| Compound | System | Functional | Remark | Result |
|---|---|---|---|---|
| Ru(0001) surface with a 1/4 ML p(2×2) oxygen adlayer in hcp hollow sites | surface Ru atom (bonded to 9 Ru, and to O of the adsorbate; 1.2 Å below the adsorbate-free surface's top heavy atom; one of 3 alike) beside reacted MeSO3H (split into CH3O3S (on Ru) and H (on O)), surface concentration Γ = 0.99 nm⁻² | RPBE ΔSCF on r2SCAN+rVV10 geometries | its lab check passed, but had no case like this; other products may be lower | core-level Ru 3d5/2 binding energy (from the Fermi level, calibrated to one measured line) 279.91 eV; core-level Ru 3d5/2 binding-energy shift (relative to the substrate's own line) -0.08 eV |
| clean TiN(100) surface | tricarbonyl(trimethylenemethane)ruthenium adsorbed on a full inhibitor layer of hexafluoroacetylacetone (enol) (bound by Hhfac → C5HO2F6* + ½ H2; 2.8 per nm²), less one molecule per cell,, 1.78 nm² surface unit cell | rev-vdW-DF2//r2SCAN+rVV10 | not checked against measurements; its electronic state is in doubt | molecular adsorption energy (negative if bound) -0.42 eV |